DFT results

formula; space group; system; functional; remark; result
adsorbed CF₂ on a fluorinated α-Al₂O₃ (0001) surface carrying 15.3 bridging F atoms per nm²; -; coverage 0.73 per nm², intact; rev-vdW-DF2//r2SCAN+rVV10; not checked against measurements; adsorption energy (negative if bound) -0.12 eV
clean RuAl(110); -; "surface Al atom (bonded to 6 Ru and 3 Al, and to S of the adsorbate; 0.2 Å below the adsorbate-free surface's top heavy atom) beside intact adsorbed thiophene, coverage 1.00 per nm²"; r2SCAN+rVV10; at best metastable, as a reacted form is lower; "shortest Al-Ru bond distance 2.39 Å; largest bonded Al–Ru distance 2.64 Å; min. Al-Al bond distance 2.75 Å; largest bonded Al–Al distance 2.97 Å; substrate–adsorbate bond distance d(Al–S) 2.45 Å"
reaction Al(Me-amd)* → Al* + Me-amd* on Ni(111); -; Me-amd: N,N'-dimethylacetamidinate; optB88-vdW//rev-vdW-DF2; "the same calculation in rev-vdW-DF2 missed its lab check; DFT didn't follow the whole path"; E_a from the adsorbed reactant 1.01 eV
amorphous In-Zn-O with In:Zn = 1:5; -; "nearest metal to an H on metal at an O vacancy holding one H (charge -1; with two electrons trapped on metals)"; r²SCAN; "such values missed their lab check; a learned potential made the glass; most sites may ionize in a larger cell; most sites are probably less stable than at charge +1"; "site-averaged magnitude of the ⁶⁷Zn NMR quadrupolar coupling C_Q (4 such Zn sites) 13.1 MHz; ⁶⁷Zn NMR quadrupolar coupling magnitude abs(C_Q), lowest of 4 Zn sites 12.3 MHz; largest absolute ⁶⁷Zn quadrupole coupling constant C_Q among 4 sites occupied by Zn 14.1 MHz; variability (1 SD) in the magnitude of the ⁶⁷Zn QCC (C_Q) across 4 Zn-occupied sites 0.8 MHz"
adsorbed SiClCH₂CHCH₂ on Si-terminated CoSi₂(111); -; -; rev-vdW-DF2; this method missed its lab check; energy of formation from CH₄(g), SiH₄(g), HCl(g) and H₂(g) 0.91 eV
amorphous HfO₂ surface bearing 6.7 OH groups per nm²; -; reaction O-H* + AlMe2(OiPr) → O-AlMe(OiPr)* + CH4 (first ligand exchange), 1.19 nm² cell; transition-state theory on rev-vdW-DF2//r2SCAN+rVV10; "r2SCAN+rVV10 missed its lab check on barriers; one patch of a glass that a learned potential made"; "log10 k (s⁻¹) for barrier crossing from the adsorbed state, 100 °C 2.8; log10 k (s⁻¹) for barrier crossing from the adsorbed state, 200 °C 4.7; log10 k (s⁻¹) for barrier crossing from the adsorbed state, 300 °C 5.9; log10 k (s⁻¹) for barrier crossing from the adsorbed state, 400 °C 6.8"
InGaZnO₄ (amorphous, low density, 5.53 g/cm³); -; "O atom (neighbours Ga at 1.82 Å (which has 4 O), Zn at 1.86 Å (4 O), Zn at 1.99 Å (3 O); 2.78 Å from the defect) at interstitial H (charge -1; as H on metal; nearest metals Zn at 1.7 Å, Zn at 1.7 Å, Ga at 3.3 Å, Zn at 3.5 Å and In at 3.7 Å)"; r²SCAN; "such values missed their lab check; a learned potential made the glass; usually not the lowest form at this charge"; "C_Q(¹⁷O) 4.53 MHz; EFG asymmetry parameter η 0.06"
gaseous NMe3; -; name: trimethylamine; binary-encounter-Bethe (BEB) theory on Hartree-Fock orbitals with an ωB97M-V threshold; not checked against measurements; "σ_ion (total, electron impact, 10 eV) 0.256 Å²; σ_ion (total, electron impact, 12 eV) 0.581 Å²; σ_ion (total, electron impact, 15 eV) 1.25 Å²; σ_ion (total, electron impact, 20 eV) 3.46 Å²; σ_ion (total, electron impact, 30 eV) 6.98 Å²; σ_ion (total, electron impact, 50 eV) 10.1 Å²"
clean AlN(101̄0); -; "surface Al atom (bonded to 3 N, and to C of the adsorbate; 0.1 Å below the adsorbate-free surface's top heavy atom) beside reacted SiMe3Cl (split into C3H9Si (on Al and N) and Cl (on Al)), coverage 1.08 per nm²"; HSE06 ΔSCF on r2SCAN+rVV10 geometries; "its lab check passed, but had no case like this; its calibration, in a metal, may not carry over; other products may be lower"; Al 2p3/2 BE (vs. E_vac of the adsorbate-free surface, one-point calibration to experiment) 78.08 eV
SiCl2I2 adsorbed on Si-terminated tetragonal MoSi2(112); -; -; r2SCAN+rVV10//rev-vdW-DF2; "the same calculation in rev-vdW-DF2 missed its lab check on binding energies; an adsorbate has partly split"; "harmonic Gibbs free energy of adsorption at 10 Pa and 200 °C 0.49 eV; harmonic Gibbs free energy of adsorption at 10 Pa and 300 °C 0.74 eV; harmonic Gibbs free energy of adsorption at 10 Pa and 400 °C 0.98 eV"
the aqueous cleavage of the Si-N bond of Si(NH2)2(OH)-NHSiH3 (a cluster model of silicon nitride) by HF with H3O⁺; -; 3 further explicit waters, etchant at 1 mol/L, its parts already together, associative path; PBE0-D3(BJ)/SMD//B3LYP-D4; this method missed its lab check; "ΔG‡ of TS4 measured from the separated reactants at 25 °C (step with 3 H transfers) -74.9 kJ mol⁻¹; ΔG_IM4 relative to the sum of the isolated reactants (adduct, T = 25 °C) -126.3 kJ mol⁻¹; relative Gibbs energy of transition state 5 (Si–N scission, 25 °C, separated reactants = 0) -99.9 kJ mol⁻¹; Gibbs free energy of the product complex relative to the separated reactants at 25 °C -139.4 kJ mol⁻¹"
amorphous In-Ga-Zn oxide (In:Ga:Zn = 1:3:6); -; random atom, defect-free; r2SCAN ΔSCF; "not checked against measurements; a learned potential made the glass"; "E_b(O 1s, highest of 32 sites) − E_b(O 1s, defect-free film mean) 0.78 eV; 1σ spread of the O 1s core-level binding-energy shift over 32 sites 0.42 eV; ΔE_B(O 1s) averaged over the 4 sites with a first coordination shell of 2 Ga and 1 Zn, measured from the mean O value in the film without defects 0.36 eV; ΔE_B(O 1s) averaged over the 3 sites with a first coordination shell of 1 Ga and 2 Zn, measured from the mean O value in the film without defects -0.16 eV; ΔE_B(O 1s) averaged over the 5 sites with a first coordination shell of 1 Ga and 3 Zn, measured from the mean O value in the film without defects 0.07 eV; average O 1s binding energy shift of the 6 O atoms coordinated by 1 In, 1 Ga and 2 Zn, with respect to the O average in the defect-free film 0.04 eV"
dissociative electron attachment to gas-phase W(PF₃)₂ producing W(PF₃)⁻ and PF₃; -; -; B2GP-PLYP-D3(BJ)//ωB97X-D3(BJ); "not checked against measurements; a ground state's spin is unsure; spin-contaminated"; 0 K thermochemical limit for the reaction 0.32 eV
a regular Ga-O bond near the interface of amorphous Al2O3 on β-Ga2O3(-201); -; 1.8 Å into the β-Ga2O3 from interface 1, total charge 0, reaction: Ga-O + H2 → Ga-H + H-O; HISS; "one path at one site in one model; the reactants have a lower arrangement; the products have a lower arrangement; not checked against measurements"; ΔE = E_final − E_initial 0.90 eV
clean Si(001)-(2×1) with a subsurface Ga atom under the reaction site; -; reaction SiH4(g) → SiH3* + H* (dissociative adsorption) at the two atoms of one dimer (bare Si and bare Si), 2.36 nm² cell; rev-vdW-DF2//r2SCAN+rVV10; r2SCAN+rVV10 missed its lab check on barriers; "transition-state energy relative to the adsorbed state 0.35 eV; relative energy of the transition state (zero = separated reactants) -0.01 eV; E_a,rev 1.99 eV"
antipolar orthorhombic (Pbca) HfO₂ with Y on 6.25% of cation sites, compensating vacancies on 1.56% and uncompensated vacancies on 3.12% of O sites; -; stress-free, one quasi-random Hf30Y2O61 cell; r2SCAN+rVV10; -; volume per cation 33.17 Å³
clean TiN(100); -; reaction RuO4 → RuO2* + O* + O* (in which further bonds part too), 1.16 nm² cell, gas at 10 Pa; transition-state theory on rev-vdW-DF2//r2SCAN+rVV10; "this method missed its lab check on sticking probabilities; a higher saddle may lie on the way; other bonds change too; the adsorbed molecule has a nearly broken bond"; "Arrhenius activation energy referenced to the adsorbed state at 250 °C 1.66 eV; log10 k_fwd (k_fwd in s⁻¹, adsorbed reactant) at 250 °C -3.1; base-10 logarithm of the per-site forward rate in s⁻¹ at 250 °C, assuming no reverse reaction -3.1"
C14 Laves phase CsNa₂; -; r2SCAN structure; PBEsol; -; ⟨v_F⟩ 5.28 ×10⁵ m/s
CsCl-type NiAl(110) / 4 atomic planes of hcp Ru(0001) / CsCl-type NiAl(110) junction; -; listed from the bottom up, matched at 7:13:7 surface cells, strained by up to 1.4%, close-packed rows parallel; RPBE; "the same calculation in r2SCAN missed its lab check; an idealized interface"; adhesion work at the Ru/top NiAl interface 3.42 J/m2
BN; F-43m; Si on B's site, charge +1; r²SCAN; -; "mean Bader charge per atom for 4 N atoms lying 1.7 Å from the defect center -2.25 e; mean Bader charge per atom for 12 B atoms lying 2.6 Å from the defect center 2.20 e"
reaction Ru(CH2CHCHCH2)(PhEt)(g) + 16 CH3CH2OH(g) → Ru(s) + 16 CH3CHO(g) + 12 CH4(g); -; PhEt: ethylbenzene; rev-vdW-DF2; this method missed its lab check, putting depositions too far uphill; "electronic reaction energy ΔE_r 1.03 eV; Gibbs free energy of reaction at 200 °C and 1 bar partial pressure of each gas -9.05 eV; Gibbs free energy of reaction at 300 °C and 1 bar partial pressure of each gas -10.74 eV; Gibbs free energy of reaction at 400 °C and 1 bar partial pressure of each gas -12.43 eV"
interstitial hydrogen in amorphous gallium zinc oxide (Ga:Zn = 5:1); -; 174-atom sample no. 6, Fermi level at the conduction band minimum, against ½H2; r²SCAN; "a learned potential made the glass; not checked against measurements; includes a lasting rearrangement of the glass"; formation energy E_f at the most favorable site for OH with two neighboring trapped electrons at charge -1 0.05 eV
lone rhodium adatom at a B step on Rh(111) whose edge has aluminum in every second site; -; -; transition-state theory on r2SCAN+rVV10 with PBEsol's prefactor; "this method missed its lab check on barriers; the adatom is metastable, as it's lower once it enters or rearranges the surface; the slab's magnetism may be an artefact; the added element's arrangement is assumed"; "Γ_hop per path for step descent at 25 °C 0.031 s⁻¹; Γ_hop per path for step descent at 100 °C 19 s⁻¹; Γ_hop per path for step descent at 250 °C 28000 s⁻¹; Γ_hop per path for step descent at 400 °C 1.6e+06 s⁻¹"
amorphous mixed oxide of indium, gallium and zinc in the atomic proportions 1:4:1; -; Ga atom (bonded to 4 O at 1.83 to 1.87 Å) (the 3rd highest in coupling of 4 such), defect-free, quenched sample 1; HSE06 on r2SCAN geometries; "such values missed their lab check; a learned potential made the glass"; gallium-71 quadrupolar coupling C_Q -11.6 MHz